First-principles data

At the HSE06 on r2SCAN geometries level, a Ga atom (bonded to 4 O at 1.80 to 1.88 Å) in amorphous oxide of Ga and Zn in the atomic ratio 2:1 (pristine structure from quench run 5) (remark: such values missed their lab check; a learned potential made the glass) shows a quadrupole coupling C_Q of ⁷¹Ga of -17.7 MHz. According to r²SCAN, a Ga atom (bonded to 5 O; 3.81 Å from the defect) at an O vacancy with one H 4.0 Å away (charge -1; as H on metal; the missing O was bonded to 2 In and 2 Zn; the metals nearest to the vacant site are Ga at 1.6 Å, In at 1.6 Å, Zn at 2.1 Å, Ga at 3.2 Å and Zn at 3.4 Å) in a-InGaZnO (In:Ga:Zn = 3:1:1) (remark: such values missed their lab check; a learned potential made the glass; it may ionize in a larger cell; metals trap two of the electrons, and in HSE06 such forms are almost never as stable as charge +1) has a quadrupole coupling C_Q of ⁷¹Ga of 13.0 MHz and a field-gradient asymmetry η of 0.49. According to LAK on r2SCAN geometries, a Ga atom (bonded to 4 O; to 5 O without the defect; 2.26 Å from the defect) at an O vacancy (charge +2; the missing O was bonded to 3 Ga; nearest metals Ga at 2.2 Å, Ga at 2.3 Å, Ga at 2.3 Å, Ga at 3.4 Å and In at 3.4 Å) in amorphous oxide of In and Ga in the atomic ratio 1:5 (remark: such values missed their lab check; a learned potential made the glass) has a quadrupole coupling C_Q of ⁷¹Ga of 17.1 MHz. At the r²SCAN level, a Ga atom (bonded to 5 O; 3.86 Å from the defect) at interstitial H (charge -1; as a hydroxyl; nearest metals In at 2.6 Å, In at 2.6 Å, Zn at 2.8 Å, In at 2.9 Å and Zn at 3.1 Å) in a-InGaZnO (In:Ga:Zn = 2:1:2) (remark: such values missed their lab check; a learned potential made the glass; it may ionize in a larger cell; metals trap two of the electrons, and in HSE06 such forms are almost never as stable as charge +1) shows a quadrupole coupling C_Q of ⁷¹Ga of 12.9 MHz and a field-gradient asymmetry η of 0.66. According to HSE06 on r2SCAN geometries, a Ga atom (bonded to 6 O at 1.90 to 2.29 Å) in a-InGaZnO (In:Ga:Zn = 1:2:1) (pristine structure from quench run 8) (remark: such values missed their lab check; a learned potential made the glass) has a quadrupole coupling C_Q of ⁷¹Ga of 22.6 MHz. According to HSE06 on r2SCAN geometries, a Ga atom (bonded to 4 O; 3.37 Å from the defect) at an O vacancy with one H 3.9 Å away (charge -1; as H on metal; the missing O was bonded to 1 In, 2 Ga and 1 Zn; the metals nearest to the vacant site are Zn at 1.5 Å, Ga at 1.8 Å, Ga at 2.1 Å, Zn at 2.6 Å and In at 3.6 Å) in a-InGaZnO (In:Ga:Zn = 2:3:1) (remark: such values missed their lab check; a learned potential made the glass; metals trap two of the electrons, and in HSE06 such forms are almost never as stable as charge +1) has a quadrupole coupling C_Q of ⁷¹Ga of -15.1 MHz. According to r²SCAN, a Ga atom (bonded to 4 O at 1.82 to 1.91 Å) in a-InGaZnO (In:Ga:Zn = 1:1:4) (pristine structure from quench run 6) (remark: such values missed their lab check; a learned potential made the glass) has a quadrupole coupling C_Q of ⁷¹Ga of 14.6 MHz and a field-gradient asymmetry η of 0.59. According to HSE06 on r2SCAN geometries, a Ga atom (bonded to 4 O; 3.53 Å from the defect) (the lower in coupling of 2 such) at an O vacancy (charge +2; the missing O was bonded to 4 Ga; nearest metals Ga at 2.1 Å, Ga at 2.1 Å, Ga at 2.3 Å, Ga at 2.4 Å and Ga at 3.1 Å) in Ga2O3 with an amorphous structure (remark: such values missed their lab check; a learned potential made the glass) has a quadrupole coupling C_Q of ⁷¹Ga of -17.1 MHz. According to LAK on r2SCAN geometries, a Ga atom (bonded to 4 O; 3.58 Å from the defect) at an O vacancy holding two H (charge 0; as two H on metals; the missing O was bonded to 1 Ga and 3 Zn; nearest metals Zn at 1.9 Å, Zn at 2.0 Å, Zn at 2.5 Å, Ga at 3.2 Å and Zn at 3.3 Å) in a-InGaZnO (In:Ga:Zn = 2:1:3) (remark: such values missed their lab check; a learned potential made the glass) has a quadrupole coupling C_Q of ⁷¹Ga of 14.3 MHz. According to LAK on r2SCAN geometries, a Ga atom (bonded to 4 O; 3.47 Å from the defect) at an O vacancy (charge 0; the missing O was bonded to 3 Ga; nearest metals Ga at 1.2 Å, Ga at 1.7 Å, Ga at 2.6 Å, Ga at 3.1 Å and Ga at 3.1 Å) in amorphous oxide of Ga and Zn in the atomic ratio 5:1 (remark: such values missed their lab check; a learned potential made the glass; includes a lasting rearrangement of the glass) has a quadrupole coupling C_Q of ⁷¹Ga of -15.9 MHz. According to r²SCAN, a Ga atom (bonded to 5 O; 3.93 Å from the defect) at an O vacancy holding one H (charge -1; as H on metal; the missing O was bonded to 1 In and 2 Ga; nearest metals Ga at 1.6 Å, In at 1.7 Å, Ga at 2.1 Å, Ga at 3.2 Å and Ga at 3.8 Å) in amorphous oxide of In and Ga in the atomic ratio 1:2 (remark: such values missed their lab check; a learned potential made the glass; metals trap two of the electrons, and in HSE06 such forms are almost never as stable as charge +1) has a quadrupole coupling C_Q of ⁷¹Ga of -23.1 MHz and a field-gradient asymmetry η of 0.28. At the r²SCAN level, a Ga atom (bonded to 5 O at 1.88 to 2.02 Å) in amorphous In-Ga oxide (In:Ga = 2:1) (defect-free, quenched sample 7) (remark: such values missed their lab check; a learned potential made the glass) shows a quadrupole coupling C_Q of ⁷¹Ga of 14.7 MHz and a field-gradient asymmetry η of 0.83. According to LAK on r2SCAN geometries, a Ga atom (with a share of the trapped electrons; neighbours O at 1.84, 1.97 and 2.02 Å; nearest metal Zn at 2.33 Å; 2.67 Å from the defect) at interstitial H (charge -1; as a hydroxyl; nearest metals Zn at 2.4 Å, Zn at 2.4 Å, Zn at 2.5 Å, Zn at 2.6 Å and Ga at 2.7 Å) in amorphous oxide of Ga and Zn in the atomic ratio 1:1 (remark: such values missed their lab check; a learned potential made the glass; metals trap two of the electrons; includes a lasting rearrangement of the glass) has a quadrupole coupling C_Q of ⁷¹Ga of -33.2 MHz and a field-gradient asymmetry η of 0.85. At the HSE06 on r2SCAN geometries level, a Ga atom (with a share of the trapped electrons; neighbours O at 1.87, 1.87 and 1.89 Å; nearest metal Ga at 2.50 Å; 1.58 Å from the defect) at an O vacancy with one H 2.3 Å away (charge -1; as H on metal; the missing O was bonded to 2 Ga and 1 Zn; the metals nearest to the vacant site are Ga at 1.6 Å, Ga at 1.8 Å, Zn at 2.5 Å, Zn at 2.9 Å and Zn at 3.3 Å) in amorphous oxide of Ga and Zn in the atomic ratio 1:5 (remark: such values missed their lab check; a learned potential made the glass; metals trap two of the electrons, and in HSE06 such forms are almost never as stable as charge +1) shows a quadrupole coupling C_Q of ⁷¹Ga of -12.8 MHz and a field-gradient asymmetry η of 0.47. According to HSE06 on r2SCAN geometries, a Ga atom (bonded to 5 O; 3.96 Å from the defect) at an O vacancy with one H 4.0 Å away (charge -1; as H on metal; the missing O was bonded to 1 In, 1 Ga and 1 Zn; the metals nearest to the vacant site are Ga at 1.4 Å, In at 1.7 Å, Zn at 2.2 Å, Zn at 3.3 Å and In at 3.5 Å) in amorphous InGaZnO4 (remark: such values missed their lab check; a learned potential made the glass; metals trap two of the electrons, and in HSE06 such forms are almost never as stable as charge +1) has a quadrupole coupling C_Q of ⁷¹Ga of -10.2 MHz. According to r²SCAN, a Ga atom (bonded to 5 O; 3.05 Å from the defect) at two interstitial H from a split H2 (charge 0; as one H on metal and a hydroxyl; the metals nearest to either H are In at 1.7 Å, Zn at 2.5 Å, Ga at 2.6 Å, In at 2.6 Å and Ga at 3.0 Å) in a-InGaZnO (In:Ga:Zn = 2:1:1) (remark: such values missed their lab check; a learned potential made the glass; the structure isn't a minimum in HSE06) has a quadrupole coupling C_Q of ⁷¹Ga of -16.5 MHz and a field-gradient asymmetry η of 0.65. According to LAK on r2SCAN geometries, a Ga atom (bonded to 5 O; 3.27 Å from the defect) at an O vacancy holding two H (charge 0; as two H on metals; the missing O was bonded to 2 In and 2 Ga; nearest metals Ga at 2.2 Å, Ga at 2.2 Å, In at 2.3 Å, In at 2.8 Å and In at 3.4 Å) in amorphous In-Ga oxide (In:Ga = 1:1) (remark: such values missed their lab check; a learned potential made the glass) has a quadrupole coupling C_Q of ⁷¹Ga of 7.7 MHz. At the HSE06 on r2SCAN geometries level, a Ga atom (bonded to 4 O; 2.81 Å from the defect) at interstitial H (charge +1; as a hydroxyl; nearest metals In at 2.4 Å, In at 2.6 Å, In at 2.7 Å, Ga at 2.8 Å and Ga at 2.8 Å) in amorphous In-Ga-Zn oxide (In:Ga:Zn = 4:1:1) (remark: such values missed their lab check; a learned potential made the glass; includes a lasting rearrangement of the glass) shows a quadrupole coupling C_Q of ⁷¹Ga of -30.6 MHz. According to HSE06 on r2SCAN geometries, a Ga atom (bonded to 4 O at 1.81 to 1.88 Å) in a-InGaZnO (In:Ga:Zn = 1:4:1) (pristine structure from quench run 3) (remark: such values missed their lab check; a learned potential made the glass; the sign means little, as η is near 1) has a quadrupole coupling C_Q of ⁷¹Ga of 15.3 MHz. According to LAK on r2SCAN geometries, a Ga atom (neighbours O at 1.80, 1.82, 1.88 and 1.95 Å; nearest metal In at 2.98 Å; 2.46 Å from the defect) at interstitial H (charge +1; as a hydroxyl; nearest metals Ga at 2.5 Å, In at 2.6 Å, In at 2.7 Å, In at 2.8 Å and In at 2.8 Å) in a-InGaZnO (In:Ga:Zn = 3:2:1) (remark: such values missed their lab check; a learned potential made the glass; the sign means little, as η is near 1) has a quadrupole coupling C_Q of ⁷¹Ga of 23.9 MHz and a field-gradient asymmetry η of 0.93.